Simulation summary

S2 Se3 Sn3 Te1 (space group Cm, #8), same cell size and shape as W$_3$Se$_3$S$_2$Te
functional: HSE06+D3(BJ)
calculated band gap E$_g$: 0.00 eV

Cd4 O5 Zn1 (space group R3m, #160), pressurized to 2 GPa
functional: DFT (PBEsol)
average volume per atom: 15.1 Å³/atom

chalcopyrite LiGaSe$_2$
functional: PET-MAD-S 1.6+D3(BJ) (machine-learned potential)
remark: without LO-TO splitting
highest optical phonon frequency at Γ: 358 1/cm

As1 F1 O1 (space group P2$_1$/c, #14)
functional: DFT-LDA
remark: doubtful: it includes the strain energy of another functional's geometry
formation energy: -1.77 eV/atom

Ru1 Ti3 Zn2 (space group P4/mmm, #123)
functional: MACE-MPA-0 (machine-learned potential)
formation energy: -0.37 eV/atom

Pu2Ir (space group P-62m)
functional: PET-OMat-S (machine-learned potential)
average volume per atom: 23.3 Å³/atom

S3 Sr1 Y2 (space group P$\bar{3}$m1, #164), initially P$\bar{3}$m1, polymorph 1
functional: r2SCAN meta-GGA
average volume per atom: 22.8 Å³/atom

Mg2PSb3 (space group Cmc21)
functional: DFT (PBEsol)
remark: without LO-TO splitting
highest optical phonon frequency at Γ: 328 1/cm

Y2Pd2O5 (space group P42/m)
functional: r2SCAN meta-GGA
B$_0$: 158 GPa

Mn1 Nb5 Rh4 (space group P4/mmm, #123)
functional: DFT (PBEsol)
mean density of states in a window of roughly ±0.2 eV centred on E$_F$: 0.828 states/eV per atom

In3NP2 (space group P3m1), +0.8% biaxial strain in the (0001) plane
functional: r2SCAN meta-GGA
length of lattice vector a: 3.997 angstrom
unit-cell edge length c: 9.731 angstrom
mass density: 5.186 g cm⁻³
average nearest-neighbor distance ⟨d$_{NN}$⟩: 2.369 angstrom
shortest center-to-vertex distance in the In coordination polyhedron: 2.173 angstrom
first-shell In bond distance (max.): 2.549 angstrom

Al2 Tl1 Zr1 (space group P4/mmm, #123)
functional: HSE06 hybrid DFT
softest optical mode frequency at q = 0 (negative if unstable): 93.24 1/cm

La2AlSi (space group Amm2)
functional: DFT (PBEsol)
average volume per atom: 26.2 Å³/atom

alpha-As, (0001) biaxial strain, ε = +2.4%
functional: r2SCAN+D3(BJ)
length of lattice vector a: 3.849 angstrom
unit-cell edge length c: 10.20 angstrom
mass density: 5.703 g cm⁻³
average nearest-neighbor distance ⟨d$_{NN}$⟩: 2.546 angstrom
shortest center-to-vertex distance in the As coordination polyhedron: 2.546 angstrom
first-shell As bond distance (max.): 2.546 angstrom
experiment: unstrained As (grey metallic (rhombohedral), R-3m): density = 5.72 g/cm³; unstrained As (α (A7), R-3m): a = 3.76, c = 10.55 Å (hexagonal axes)

Ti3C2 (space group R-3m), at 5 GPa
functional: SG4
calculated band gap E$_g$: 0.00 eV

Heusler TiNi$_2$Ga
functional: LDA (VWN)
mean density of states in a window of roughly ±0.2 eV centred on E$_F$: 0.841 states/eV per atom
average Fermi velocity: 2.860 10⁵ m/s